DFT results

RPBE//rev-vdW-DF2 gives adsorbed NH2 on chd-precovered (1.2 nm⁻²) Ru(10-15) (1.69 nm² cell, chd: 1,3-cyclohexadiene) (remark: the same calculation in rev-vdW-DF2 missed its lab check on clean surfaces; the clean surface's cell may differ in width) a weakening of adsorption relative to the clean surface (positive if weaker) of 0.20 eV.
rev-vdW-DF2 predicts that Ir(acac)(CO)2 on Ir(211) at a precoverage of 2.2 B per nm² (1.82 nm² cell, acac: acetylacetonate) (remark: this method missed its lab check on clean surfaces; it binds differently on the clean surface) has a weakening of adsorption relative to the clean surface (positive if weaker) of 0.83 eV.
RPBE//rev-vdW-DF2 predicts that HI adsorbed on Mo(110) already carrying 2.7 CH2CHCH2 adsorbates per square nanometre (lateral cell area: 1.12 nm²) (remark: the same calculation in rev-vdW-DF2 missed its lab check on clean surfaces; an adsorbed state may be short-lived) has a weakening of adsorption relative to the clean surface (positive if weaker) of 0.26 eV.
RPBE//rev-vdW-DF2 gives Si2Cl6 adsorbed on Si-terminated CoSi2(111) precovered with 2.7 (EtCp) per nm² (1.49 nm² cell) (remark: the same calculation in rev-vdW-DF2 missed its lab check on clean surfaces; the clean surface's cell may differ in width) a weakening of adsorption relative to the clean surface (positive if weaker) of 0.00 eV.
rev-vdW-DF2 gives Rh(EtCp)(chd) adsorbed on Rh(111) precovered with 5.7 NH per nm² (1.57 nm² cell, chd: 1,3-cyclohexadiene) (remark: this method missed its lab check on clean surfaces; it binds differently on the clean surface) a weakening of adsorption relative to the clean surface (positive if weaker) of 0.50 eV.
optB88-vdW//rev-vdW-DF2 predicts that Si3H8 on Co/Si-terminated CoSi(100) with 3.4 preadsorbed CO per nm² (lateral cell area: 1.17 nm²) (remark: the same calculation in rev-vdW-DF2 missed its lab check on clean surfaces; it may split as it lands; an adsorbate has partly split; an adsorbed state may be short-lived) has a weakening of adsorption relative to the clean surface (positive if weaker) of 0.90 eV.
rev-vdW-DF2 gives MoI4 adsorbed on Si-terminated tetragonal MoSi2(112) precovered with 5.6 I per nm² (1.24 nm² cell) (remark: this method missed its lab check on clean surfaces; the surface itself rearranges; an adsorbed state may be short-lived; it may split as it lands; the search may have missed a lower arrangement of the layer; it binds differently on the clean surface) a weakening of adsorption relative to the clean surface (positive if weaker) of 2.91 eV.
r²SCAN+rVV10//rev-vdW-DF2 gives Al(CH3)2 adsorbed at Al/Ni-terminated NiAl(110) with 3.0 nm⁻² of pre-adsorbed Me-amd (1.64 nm² cell, Me-amd: N,N'-dimethylacetamidinate) (remark: the same calculation in rev-vdW-DF2 missed its lab check on clean surfaces; the clean surface's cell may differ in width) a weakening of adsorption relative to the clean surface (positive if weaker) of 0.31 eV.
RPBE//rev-vdW-DF2 gives SiH2I on Si-terminated Mo3Si(110) with 3.7 preadsorbed PF3 per nm² (lateral cell area: 1.35 nm²) (remark: the same calculation in rev-vdW-DF2 missed its lab check on clean surfaces; an adsorbed state may be short-lived) a weakening of adsorption relative to the clean surface (positive if weaker) of 0.69 eV.
r²SCAN+rVV10//rev-vdW-DF2 gives C6H6 on Ru/Si-terminated RuSi(110) (CsCl type) with 14.4 Si/nm² precoverage (lateral cell area: 0.97 nm²) (remark: the same calculation in rev-vdW-DF2 missed its lab check on clean surfaces; it binds differently on the clean surface) a weakening of adsorption relative to the clean surface (positive if weaker) of 0.29 eV.
r²SCAN+rVV10//rev-vdW-DF2 gives SiH2I2 on δ-Ni2Si(100) in the b < a < c setting, Ni-terminated, precovered with Cl (5.7 nm⁻²) (lateral cell area: 1.05 nm²) (remark: the same calculation in rev-vdW-DF2 missed its lab check on clean surfaces; an adsorbed state may be short-lived; it may split as it lands; an adsorbate has partly split) a weakening of adsorption relative to the clean surface (positive if weaker) of 1.20 eV.